DFT results

r2SCAN+rVV10 run on C₄H₅NO₂S₂ (space group P2₁2₁2₁) finished: mean Bader basin volume (C) = 7.3 Å³, mean Bader basin volume (H) = 4.3 Å³, mean Bader basin volume (O) = 16.5 Å³, mean Bader basin volume (N) = 12.7 Å³, mean Bader basin volume (S) = 26.4 Å³
DFT (r2SCAN) run on Zr₆MoZn (space group I4/mmm) finished: mean Bader basin volume (Zr) = 20.3 Å³, mean Bader basin volume (Mo) = 25.0 Å³, mean Bader basin volume (Zn) = 19.7 Å³
r2SCAN+rVV10 run on C₉H₁₇NO₂ (space group P1̄) finished: mean Bader basin volume (C) = 7.5 Å³, mean Bader basin volume (H) = 6.0 Å³, mean Bader basin volume (O) = 16.2 Å³, mean Bader basin volume (N) = 16.2 Å³
r2SCAN+rVV10 run on Tl₂InPaS₅ (space group Cmc2₁) finished: mean Bader basin volume (Tl) = 29.4 Å³, mean Bader basin volume (In) = 17.9 Å³, mean Bader basin volume (Pa) = 19.1 Å³, mean Bader basin volume (S) = 28.9 Å³